With r²SCAN, we obtain for a Ga atom (bonded to 4 O; 3.77 Å from the defect) at an O vacancy holding one H (charge +1; as H on metal; the missing O was bonded to 1 In, 1 Ga and 1 Zn; nearest metals Ga at 1.8 Å, Zn at 1.9 Å, In at 2.3 Å, Ga at 3.2 Å and Ga at 3.5 Å) in amorphous phase of In-Ga-Zn-O with 3:2:1 cation stoichiometry (remark: not checked against measurements; a learned potential made the glass; without the cell's charged background, about 0.2 eV higher per unit of positive charge; with the core hole its sign may differ) an initial-state Ga 1s core-level shift (CLS) from the mean Ga binding energy in the defect-free film of 0.29 eV and a change in the atom's initial-state Ga 1s binding energy on introducing the defect of 0.12 eV. With r²SCAN, we obtain for a Ga atom (bonded to 4 O; 2.38 Å from the defect) at an O vacancy holding two H (charge +2; as one H on metal and a hydroxyl; the missing O was bonded to 2 Ga and 1 Zn; nearest metals Ga at 1.7 Å, Zn at 2.1 Å, Ga at 2.9 Å, Ga at 3.1 Å and Zn at 3.3 Å) in amorphous In-Ga-Zn oxide (In:Ga:Zn = 1:2:1) (remark: not checked against measurements; a learned potential made the glass; includes a lasting rearrangement of the glass; without the cell's charged background, about 0.2 eV higher per unit of positive charge; with the core hole its sign may differ) an initial-state Ga 1s core-level shift (CLS) from the mean Ga binding energy in the defect-free film of -0.01 eV and a change in the atom's initial-state Ga 1s binding energy on introducing the defect of 0.16 eV. With r²SCAN, we obtain for a Ga atom (bonded to 4 O; 3.83 Å from the defect) at an O vacancy holding one H (charge +1; as H on metal; the missing O was bonded to 2 In and 2 Zn; nearest metals Zn at 2.0 Å, In at 2.1 Å, In at 2.1 Å, Ga at 3.7 Å and Ga at 3.7 Å) in amorphous phase of In-Ga-Zn-O with 5:1:6 cation stoichiometry (remark: not checked against measurements; a learned potential made the glass; includes a lasting rearrangement of the glass; without the cell's charged background, about 0.2 eV higher per unit of positive charge; with the core hole its sign may differ) an initial-state Ga 1s core-level shift (CLS) from the mean Ga binding energy in the defect-free film of 0.18 eV and a change in the atom's initial-state Ga 1s binding energy on introducing the defect of 0.21 eV. With r²SCAN, we obtain for a Ga atom (neighbours O at 1.84, 1.84 and 1.88 Å; H at 1.55 Å; nearest metal Zn at 3.01 Å; 1.55 Å from the defect) at an O vacancy with one H 3.9 Å away (charge -1; as H on metal; the missing O was bonded to 2 Ga and 2 Zn; the metals nearest to the vacant site are Ga at 1.4 Å, Ga at 1.7 Å, Ga at 2.1 Å, Ga at 3.0 Å and Ga at 3.6 Å) in amorphous gallium-zinc oxide (5:1 Ga:Zn) (remark: not checked against measurements; a learned potential made the glass; metals trap two of the electrons; without the cell's charged background, about 0.2 eV higher per unit of positive charge; with the core hole its sign may differ) an initial-state Ga 1s core-level shift (CLS) from the mean Ga binding energy in the defect-free film of -0.12 eV and a change in the atom's initial-state Ga 1s binding energy on introducing the defect of -0.31 eV. With r²SCAN, we obtain for a Ga atom (neighbours O at 1.83, 1.83, 1.83 and 1.89 Å; nearest metal Zn at 2.73 Å; 3.57 Å from the defect) at interstitial H (charge +1; as a hydroxyl; nearest metals Ga at 2.2 Å, Ga at 2.4 Å, Ga at 2.6 Å, Ga at 3.1 Å and Zn at 3.3 Å) in amorphous Ga-Zn oxide (Ga:Zn = 2:1) (remark: not checked against measurements; a learned potential made the glass; without the cell's charged background, about 0.2 eV higher per unit of positive charge; with the core hole its sign may differ) an initial-state Ga 1s core-level shift (CLS) from the mean Ga binding energy in the defect-free film of -0.18 eV and a change in the atom's initial-state Ga 1s binding energy on introducing the defect of -0.40 eV. With r²SCAN, we obtain for a Ga atom (neighbours O at 1.80, 1.84, 1.84 and 1.89 Å; nearest metal Zn at 2.99 Å) in amorphous phase of In-Ga-Zn-O with 2:1:2 cation stoichiometry (defect-free, melt-quenched sample 6) (remark: not checked against measurements; a learned potential made the glass) an initial-state Ga 1s core-level shift (CLS) from the mean Ga binding energy in the defect-free film of -0.02 eV. Calculations on a Ga atom (bonded to 5 O; 3.14 Å from the defect) at interstitial H (charge -1; as H on metal; nearest metals Ga at 1.5 Å, Ga at 2.5 Å, Ga at 3.0 Å, Ga at 3.1 Å and Ga at 3.3 Å) in amorphous indium-gallium oxide (1:2 In:Ga) with r²SCAN (remark: not checked against measurements; a learned potential made the glass; usually not the lowest form at this charge; without the cell's charged background, about 0.2 eV higher per unit of positive charge; with the core hole its sign may differ) yield an initial-state Ga 1s core-level shift (CLS) from the mean Ga binding energy in the defect-free film of 0.20 eV and a change in the atom's initial-state Ga 1s binding energy on introducing the defect of 0.09 eV. With r²SCAN, we obtain for a Ga atom (bonded to 4 O; 3.10 Å from the defect) at an O vacancy (charge +2; the missing O was bonded to 2 Ga; nearest metals Ga at 1.6 Å, Ga at 2.7 Å, Zn at 2.8 Å, Ga at 3.1 Å and In at 3.5 Å) in amorphous phase of In-Ga-Zn-O with 1:3:2 cation stoichiometry (remark: not checked against measurements; a learned potential made the glass; includes a lasting rearrangement of the glass; without the cell's charged background, about 0.2 eV higher per unit of positive charge; with the core hole its sign may differ) an initial-state Ga 1s core-level shift (CLS) from the mean Ga binding energy in the defect-free film of -0.04 eV and a change in the atom's initial-state Ga 1s binding energy on introducing the defect of 0.01 eV. Calculations on a Ga atom (bonded to 4 O; 3.56 Å from the defect) at an O vacancy holding two H (charge 0; as two H on metals; the missing O was bonded to 2 In and 2 Ga; nearest metals Ga at 1.8 Å, In at 2.3 Å, Ga at 2.5 Å, In at 2.6 Å and Ga at 3.5 Å) in amorphous indium-gallium oxide (3:1 In:Ga) with r²SCAN (remark: not checked against measurements; a learned potential made the glass; with the core hole its sign may differ) yield an initial-state Ga 1s core-level shift (CLS) from the mean Ga binding energy in the defect-free film of 0.10 eV and a change in the atom's initial-state Ga 1s binding energy on introducing the defect of 0.17 eV. Calculations on a Ga atom (bonded to 4 O; 3.63 Å from the defect) at an O vacancy holding two H (charge 0; as two H on metals; the missing O was bonded to 1 In, 1 Ga and 2 Zn; nearest metals Zn at 1.9 Å, Zn at 2.0 Å, In at 2.2 Å, Ga at 2.3 Å and Ga at 3.6 Å) in amorphous phase of In-Ga-Zn-O with 1:4:1 cation stoichiometry with r²SCAN (remark: not checked against measurements; a learned potential made the glass; includes a lasting rearrangement of the glass; with the core hole its sign may differ) yield an initial-state Ga 1s core-level shift (CLS) from the mean Ga binding energy in the defect-free film of 0.24 eV and a change in the atom's initial-state Ga 1s binding energy on introducing the defect of 0.28 eV. With r²SCAN, we obtain for a Ga atom (with a share of the trapped electrons; neighbours O at 1.89, 1.93 and 1.94 Å; nearest metal Zn at 2.47 Å; 1.49 Å from the defect) at an O vacancy (charge 0; the missing O was bonded to 1 Ga and 2 Zn; nearest metals Ga at 1.5 Å, Zn at 1.5 Å, Zn at 2.1 Å, Ga at 3.2 Å and Zn at 3.4 Å) in amorphous Ga-Zn oxide (Ga:Zn = 1:2) (remark: not checked against measurements; a learned potential made the glass; with the core hole its sign may differ) an initial-state Ga 1s core-level shift (CLS) from the mean Ga binding energy in the defect-free film of 0.42 eV and a change in the atom's initial-state Ga 1s binding energy on introducing the defect of 0.28 eV. Calculations on a Ga atom (bonded to 4 O; 3.66 Å from the defect) at an O vacancy holding one H (charge +1; as H on metal; the missing O was bonded to 1 In and 2 Ga; nearest metals Ga at 1.8 Å, In at 2.3 Å, Ga at 3.0 Å, Ga at 3.6 Å and Ga at 3.7 Å) in amorphous indium-gallium oxide (1:5 In:Ga) with r²SCAN (remark: not checked against measurements; a learned potential made the glass; includes a lasting rearrangement of the glass; without the cell's charged background, about 0.2 eV higher per unit of positive charge; with the core hole its sign may differ) yield an initial-state Ga 1s core-level shift (CLS) from the mean Ga binding energy in the defect-free film of -0.16 eV and a change in the atom's initial-state Ga 1s binding energy on introducing the defect of 0.04 eV. Calculations on a Ga atom (bonded to 4 O; 3.82 Å from the defect) at an O vacancy holding one H (charge +1; as H on metal; the missing O was bonded to 1 In and 2 Ga; nearest metals Ga at 1.8 Å, In at 1.9 Å, Ga at 2.8 Å, Ga at 3.3 Å and Ga at 3.4 Å) in amorphous phase of In-Ga-Zn-O with 2:3:1 cation stoichiometry with r²SCAN (remark: not checked against measurements; a learned potential made the glass; without the cell's charged background, about 0.2 eV higher per unit of positive charge; with the core hole its sign may differ) yield an initial-state Ga 1s core-level shift (CLS) from the mean Ga binding energy in the defect-free film of -0.39 eV and a change in the atom's initial-state Ga 1s binding energy on introducing the defect of 0.00 eV. Calculations on a Ga atom (bonded to 4 O; 3.03 Å from the defect) at an O vacancy with one H 4.4 Å away (charge +1; as H on metal; the missing O was bonded to 2 Ga and 1 Zn; the metals nearest to the vacant site are Ga at 1.8 Å, Ga at 2.0 Å, Zn at 2.7 Å, Zn at 2.9 Å and Zn at 3.2 Å) in a-InGaZnO<sub>4</sub> obtained at a quenching rate of 3 K ps⁻¹ with r²SCAN (remark: not checked against measurements; a learned potential made the glass; without the cell's charged background, about 0.2 eV higher per unit of positive charge; with the core hole its sign may differ) yield an initial-state Ga 1s core-level shift (CLS) from the mean Ga binding energy in the defect-free film of 0.38 eV and a change in the atom's initial-state Ga 1s binding energy on introducing the defect of 0.20 eV. With r²SCAN, we obtain for a Ga atom (bonded to 5 O; 3.38 Å from the defect) at an O vacancy holding one H (charge -1; as H on metal; the missing O was bonded to 3 Ga; nearest metals Ga at 1.4 Å, Ga at 1.5 Å, Ga at 2.6 Å, Ga at 2.8 Å and Ga at 3.4 Å) in amorphous Ga<sub>2</sub>O<sub>3</sub> (a-Ga<sub>2</sub>O<sub>3</sub>) (remark: not checked against measurements; a learned potential made the glass; the structure isn't a minimum in HSE06; metals trap two of the electrons; without the cell's charged background, about 0.2 eV higher per unit of positive charge; with the core hole its sign may differ) an initial-state Ga 1s core-level shift (CLS) from the mean Ga binding energy in the defect-free film of 0.59 eV and a change in the atom's initial-state Ga 1s binding energy on introducing the defect of -0.33 eV. With r²SCAN, we obtain for a Ga atom (bonded to 4 O; 3.93 Å from the defect) at an O vacancy holding one H (charge +1; as H on metal; the missing O was bonded to 1 In and 2 Ga; nearest metals Ga at 1.6 Å, In at 2.2 Å, Ga at 2.8 Å, In at 3.4 Å and Ga at 3.6 Å) in amorphous In-Ga oxide (In:Ga = 1:1) (remark: not checked against measurements; a learned potential made the glass; includes a lasting rearrangement of the glass; without the cell's charged background, about 0.2 eV higher per unit of positive charge; with the core hole its sign may differ) an initial-state Ga 1s core-level shift (CLS) from the mean Ga binding energy in the defect-free film of 0.20 eV and a change in the atom's initial-state Ga 1s binding energy on introducing the defect of 0.20 eV. With r²SCAN, we obtain for a Ga atom (bonded to 5 O; 2.82 Å from the defect) at interstitial H (charge -1; as a hydroxyl; nearest metals Ga at 2.5 Å, In at 2.6 Å, In at 2.7 Å, Ga at 2.8 Å and In at 3.5 Å) in amorphous In-Ga oxide (In:Ga = 2:1) (remark: not checked against measurements; a learned potential made the glass; it may ionize in a larger cell; metals trap two of the electrons, and in HSE06 such forms are almost never as stable as charge +1; without the cell's charged background, about 0.2 eV higher per unit of positive charge; with the core hole its sign may differ) an initial-state Ga 1s core-level shift (CLS) from the mean Ga binding energy in the defect-free film of 0.00 eV and a change in the atom's initial-state Ga 1s binding energy on introducing the defect of 0.12 eV. With r²SCAN, we obtain for a Ga atom (bonded to 4 O and 1 H; to 4 O without the defect; 1.92 Å from the defect) at interstitial H (charge -1; as H on metal; nearest metals Zn at 1.7 Å, Ga at 1.9 Å, Zn at 2.1 Å, Ga at 2.4 Å and Zn at 2.9 Å) in amorphous phase of In-Ga-Zn-O with 1:3:6 cation stoichiometry (remark: not checked against measurements; a learned potential made the glass; usually not the lowest form at this charge; without the cell's charged background, about 0.2 eV higher per unit of positive charge; with the core hole its sign may differ) an initial-state Ga 1s core-level shift (CLS) from the mean Ga binding energy in the defect-free film of 0.40 eV and a change in the atom's initial-state Ga 1s binding energy on introducing the defect of -0.14 eV.